DFT results

mBEEF run on SrY2Te4 [No. 10], neutral Y monovacancy (V_Y) (site 1 of 2), 28-atom supercell, elemental reference states (remark: doubtful: it includes the strain energy of another functional's geometry) finished: energy of formation = 6.38 eV
r2SCAN run on Ag2Ti2HfS6 [P-31m], neutral S-on-Ag antisite, 33-atom cell, from the pure elements finished: energy of formation = 1.12 eV
BEEF-vdW run on Ti4Pt4GeSi3 [No. 160], neutral Ti monovacancy (V_Ti) (site 1 of 4), 36-atom supercell, elemental reference states (remark: doubtful: it includes the strain energy of another functional's geometry) finished: energy of formation = 3.62 eV
r²SCAN+rVV10 run on Co3AuSb12 [R-3], neutral Co vacancy, 32-atom cell, from the pure elements (remark: doubtful: it includes the strain energy of another functional's geometry) finished: energy of formation = 1.42 eV
SevenNet-l3i5 (machine-learned potential) run on Ca3Mg7In4 [No. 2], neutral Ca on the Mg site (Ca_Mg) (next to 2 Ca, 3 In and 5 Mg), 28-atom supercell, elemental reference states finished: energy of formation = 0.16 eV
r²SCAN+rVV10+SOC run on YAg5Al7 [No. 5], neutral Ag monovacancy (V_Ag) (next to 4 Ag and 6 Al), 26-atom supercell, elemental reference states (remark: doubtful: it includes the strain energy of another functional's geometry) finished: energy of formation = 0.78 eV
PET-OMat-S (machine-learned potential) run on Sc6InAlN8 [No. 8], neutral Sc monovacancy (V_Sc) (site 4 of 6), 32-atom supercell, elemental reference states finished: energy of formation = 8.73 eV
MACE-MPA-0 (machine-learned potential) run on Zr3Nb2MoN6 [No. 187], neutral Mo on the Zr site (Mo_Zr) (site 2 of 2), 48-atom supercell, elemental reference states finished: energy of formation = 2.98 eV